First-principles data

With HSE06+D3(BJ), we obtain for Br substituting for Cl (site 2 of 2) in Ti2HgCl4 in P-1 (1 in 16) (remark: doubtful: the cells may differ in a second way, such as a distortion that only some of them made, so their differences needn't come from the stated change) a computed widest DOS gap near the Fermi level E$_F$ of 0.874 eV and a computed energy of the lowest unoccupied state relative to the highest occupied state of 0.874 eV.

With PET-OMat-S (machine-learned potential), we obtain for TiTaNb$_3$C$_4$ (titanium tantalum niobium carbide) in Cm, No. 8 a speed of sound (shear waves, polycrystal) of 4.178 km/s and a Θ$_D$ (elastic) of 596.5 K.

Calculations on SnTiSSe$_3$ in Cm, No. 8 with HISS (remark: doubtful) yield a DOS near E$_F$ (about ±0.4 eV) of 0.100 states/eV per atom.

Calculations on TiCdTlCsO$_4$ in I$\bar{4}$, No. 82 with LDA (remark: doubtful: it includes the strain energy of another functional's geometry) yield an E$_{mix}$ (ref. Cs$_2$CdTiO$_4$ and Tl$_2$CdTiO$_4$, both I$\bar{4}$) of -3.860 meV atom⁻¹.

With LDA, we obtain for a (11$\bar{2}$0) slab of Co-Pt-Cu compound CoPt$_2$Cu in R$\bar{3}$m, No. 166 (13.4 Å film) a DOS near E$_F$ (about ±0.2 eV) of 1.047 states/eV per atom, a spin polarization ratio near the Fermi energy of -54.39 % and a maximum atom-resolved spin moment of 2.020 Bohr magnetons.

Calculations on a (010) slab of Hf$_5$TaC$_6$ (hafnium tantalum carbide) in C2/m, No. 12 (9.7 Å film) with HSE06 (remark: doubtful: it includes the strain energy of another functional's geometry) yield a surface energy γ of 3.78 J m-2.

Calculations on the (11-20) surface of Sr2LaRh in R3m (10.4 Å film) with PBEsol yield a work function of 2.55 eV.

Calculations on CaTi2In2Ga2 in Imm2 with HSE03 yield a V/N of 20.1 Å3/atom.

Calculations on a H$_{i}$ (q = 0) center in Ti$_2$InN (titanium indium nitride) in R3m, No. 160 (28-atom cell, from the pure elements) with SevenNet-l3i5 (machine-learned potential) yield a defect formation enthalpy ΔH$_f$ of -0.14 eV.

Calculations on a Si$_{Al}$ center (site 2 of 2) in In$_2$AlP$_3$ (indium aluminum phosphide) in Pm, No. 6 (1 in 4) with vdW-DF-C09 (remark: doubtful: it includes the strain energy of another functional's geometry) yield a substitutional energy of 1.75 eV.

With r2SCAN, we obtain for a Va$_{Rb}$ (q = 0) center (site 3 of 3) in ordered Rb$_{1.5}$K$_{0.5}$CuP in Pm, No. 6 (32-atom cell) (remark: doubtful: the moment doesn't fit the electron count, so bands are partly filled on this k-mesh) a total magnetization of the cell of 0.512 Bohr magnetons and a maximum atom-resolved spin moment of 0.061 Bohr magnetons.

Calculations on ordered In$_{1.5}$Ga$_{1.5}$N$_2$As in P3m1, No. 156 with HSE12s yield a DOS near E$_F$ (about ±0.4 eV) of 0.095 states/eV per atom.

With HSE06, we obtain for the (10-10) surface of Y6MnSn2 in P-62m (14.0 Å film) a computed E$_g$ of 0.00 eV.

Calculations on a (11$\bar{2}$0) slab of Sr-Ti-Sn compound SrTiSn$_3$ in P6$_3$/mmc, No. 194 (3.5 Å film) with PBEsol yield a DOS near E$_F$ (about ±0.2 eV) of 1.591 states/eV per atom.

Calculations on TaNb2MoW2 in C2/m with PBEsol yield an enthalpy of formation of -0.07 eV/atom.

With r2SCAN+D3(BJ), we obtain for ordered In$_{0.625}$Ga$_{0.375}$Se$_{0.875}$S$_{0.125}$ in P1, No. 1 a cell parameter a of 3.894 angstrom, a unit-cell parameter b of 6.753 angstrom and a c-axis lattice parameter of 17.06 angstrom.